DFT results

PBE0 run on cubic Sc2O3 [Ia-3, #206], (H_i + V_Sc) complex (remark: the host may rearrange around v_Sc–H_i(+1)) finished: pairing energy ((V_Sc-H_i)^+1 from V_Sc^0 + H_i^+1, > 0 is attractive) = 1.14 eV
r²SCAN run on orthorhombic Ti3Al [Pmmn, #59], dilute Sn dopant (remark: it replaces Al) finished: solution energy E_sol at solute saturation = 0.08 eV, solute misfit volume = 5.3 Å³ per solute atom
r2SCAN with HSE06 band edges run on hexagonal ScAlCO [P63mc, #186], Al_Sc, Δμ at the growth limit of lowest defect ΔH_f finished: ΔH_f (E_F = E_VBM + E_g/2) = 0.64 eV
r²SCAN run on triclinic Cu5Cr2O10 [P-1, #2], (001) surface plane, O termination above O and Cu finished: mean of the two principal surface stresses (tension positive) = 0.8 N/m
r2SCAN with HSE06 band edges run on monoclinic Zn2Si2AsP3 [C2, #5], H_i, Δμ at the growth limit of lowest defect ΔH_f finished: ΔH_f (E_F = E_VBM + E_g/2) = 1.74 eV
r2SCAN+rVV10 run on orthorhombic Ba3Ni [Cmmm, #65] finished: monolayer thickness excluding van der Waals radii = 4.18 Å, basal spacing of the crystal = 6.84 Å, shortest interlayer contact distance d_min = 4.18 Å
HSE run on monoclinic ZnNiP4O12 [C2/c, #15], (11-1) surface plane, O (out of PO) termination above P, O, O (out of ZnO), half a plane of O and 2 O, from the bulk band edges finished: electron affinity = 4.22 eV
r2SCAN+rVV10 run on tetragonal Hg3CdS4 [I-42m, #121], (101) surface plane, half a plane of Hg termination above S, Hg, S and Cd finished: E_SS − E_V (filled surface states) = 0.23 eV, mean of the two principal surface stresses (tension positive) = 0.1 N/m
r2SCAN+rVV10 with HSE06 band edges run on CuMgInTe3 [Cm], Mg on In's site finished: number of unpaired electrons in the 0 charge state = 1, number of unpaired electrons in the -1 charge state = 0.00
HSE run on orthorhombic BaGeOF4 [Pbcm, #57], O_i finished: (+2/+1) defect level above the top of the valence band = 0.15 eV, (+2/+1) defect level below the bottom of the conduction band = 6.13 eV, (+1/0) defect level above the top of the valence band = 1.27 eV, donor ionization energy (+1/0) = 5.01 eV, (0/-2) defect level above the top of the valence band = 3.65 eV, (0/-2) defect level below the bottom of the conduction band = 2.63 eV
HSE run on HfO2 [Pca21], Sr on Hf's site next to Zr on Hf's site (remark: shallow levels aren't counted) finished: minimum stable defect charge q = -2 e
r2SCAN with HSE06 band edges run on kesterite Cu2ZnSnSe4 [I-4, #82], Sb_Sn, Δμ at the growth limit of lowest defect ΔH_f finished: E_form at the VBM (q = +1) = 0.33 eV, E_form at the VBM (q = 0) = 0.83 eV, E_form at the VBM (q = -1) = 1.72 eV
r²SCAN run on NdSF [P4/nmm], (100) surface, ending in half a plane of NdSF over NdSF (remark: 4f levels left out) finished: mean of the two principal surface stresses (tension positive) = 1.1 N/m
r2SCAN with HSE06 band edges run on tetragonal Mg2SnSiP4 [I-4, #82], V_Si finished: zero-phonon line for hole capture in charge state -2 = 1.53 eV, relaxation energy E_rel (hole capture, initial charge -2) = 0.44 eV, average vibrational quantum for hole capture by a center of charge -2 = 16 meV, Huang–Rhys factor (lower bound) for hole capture in the -2 charge state = 28.5, classical barrier height E_b for nonradiative h⁺ capture at q = -2 = 0.66 eV, emission peak energy for radiative hole capture in charge state -2 = 1.09 eV
PBE0 run on monoclinic ZrO2 [P21/c], C on O's site finished: (+3/-2) defect level above the top of the valence band = 3.34 eV
PBE0 run on tetragonal GeO2, (V_Ge + F_O) complex (remark: F_O–v_Ge can rearrange into a lower defect; v_Ge can rearrange into a lower defect) finished: pairing energy ((F_O-V_Ge)^-2 from F_O^+1 + V_Ge^-3, > 0 is attractive) = 2.45 eV
HSE run on Sr2NbN3 [C2/c], O on N's site, site 8f at 0.17 0.34 0.37 finished: (+1/0) defect level above the top of the valence band = 2.67 eV, donor ionization energy (+1/0) = 0.69 eV, acceptor ionization energy (0/-1) = 3.03 eV, (0/-1) defect level below the bottom of the conduction band = 0.33 eV
r2SCAN+rVV10 with HSE06 band edges run on triclinic AgP15 [P-1, #2], O_P, Wyckoff 2i, at 0.37 0.55 0.63 in direct coordinates finished: zero-phonon line for hole capture in charge state -1 = 0.97 eV, relaxation energy E_rel (hole capture, initial charge -1) = 0.21 eV, average vibrational quantum for hole capture by a center of charge -1 = 26 meV, Huang–Rhys factor (lower bound) for hole capture in the -1 charge state = 8.0, classical barrier height E_b for nonradiative h⁺ capture at q = -1 = 0.70 eV, emission peak energy for radiative hole capture in charge state -1 = 0.76 eV
r²SCAN run on ZrxSc1−xGe2 (x = 0.25) [Cmcm, #63], statistically disordered mixed crystal finished: alloy mixing energy E_mix = -7.4 meV atom⁻¹, regular solution parameter Ω = -0.119 eV per shared site, theoretical density = 6.09 g/cm³, excess volume relative to Vegard's law = -0.2 %
r²SCAN run on orthorhombic Pt3V2S8 [Pbam, #55], (010) surface plane, S termination above Pt and S, from the bulk band edges finished: ionisation energy = 5.55 eV
HSE run on tetragonal Ga2SbSe4 [P4/nnc, #126], I_Se finished: (+1/-3) defect level above the top of the valence band = 1.79 eV, (+1/-3) defect level below the bottom of the conduction band = 0.69 eV
HSE run on Bi6WO12 [R-3], (10-10) surface, ending in Bi over BiO (out of BiO2), half a plane of O, O (out of BiO2) and BiO2, from the bulk band edges finished: ionisation energy = 5.18 eV
DD-RSH-CAM run on tetragonal Y2Mo3O12 [P-421m, #113], Y_i finished: (+3/+2) defect level above the top of the valence band = 4.44 eV, (+3/+2) defect level below the bottom of the conduction band = 2.61 eV, (+2/+1) defect level above the top of the valence band = 5.08 eV, (+2/+1) defect level below the bottom of the conduction band = 1.97 eV, (+1/0) defect level above the top of the valence band = 5.34 eV, donor ionization energy (+1/0) = 1.71 eV
r²SCAN run on tetragonal Be2GeSiP4 [I-4, #82], single Ge ↔ Si site swap, charge: 0 finished: ΔE for site exchange of a nearby atom pair = 0.01 eV
HSE run on orthorhombic BaSr2O3 [Immm, #71], F_O, Wyckoff position 2d (0.5, 0, 0.5) finished: (+1/0) defect level above the top of the valence band = 3.92 eV, donor ionization energy (+1/0) = 0.00 eV
r²SCAN run on (InxGd1−x)2O3 (x = 0.125) [Ia-3, #206], statistically disordered mixed crystal finished: alloy mixing energy E_mix = 18.2 meV atom⁻¹, regular solution parameter Ω = 0.416 eV per shared site, net spin magnetization = 0.00 μ_B/atom, theoretical density = 7.58 g/cm³, excess volume relative to Vegard's law = 0.1 %
r2SCAN+rVV10 with HSE06 band edges run on orthorhombic Ca3In2As4 [Pnnm, #58], Sn_In, Δμ at the growth limit of lowest defect ΔH_f finished: ΔH_f (E_F = E_VBM + E_g/2) = 0.38 eV
r²SCAN run on cubic Ru2VGa [Fm-3m, #225], (111) surface plane, Ga termination above Ru finished: work function φ = 5.02 eV
r²SCAN run on monoclinic BaMoO3(SeO3) [P21/c, #14], (11-1) surface plane, O termination above BaOSe and O, from the bulk band edges finished: ionisation energy = 6.55 eV
r2SCAN with HSE06 band edges run on cubic BiIrSe [P213, #198], Sb_Se, Δμ at the growth limit of lowest defect ΔH_f finished: ΔH_f (E_F = E_VBM + E_g/2) = 0.71 eV
r2SCAN+U run on triclinic Ca2Co3O8 [P-1, #2], (001) surface plane, Ca termination above 4 O, from the bulk band edges finished: ionisation energy = 3.06 eV
r2SCAN+rVV10 run on orthorhombic CsCeSiS4 [Pnma, #62], (110) surface plane, S (out of 3 S) termination above Cs, 2 S (out of 3 S), Si, CeS, CeS, Si and 3 S finished: mean of the two principal surface stresses (tension positive) = -0.1 N/m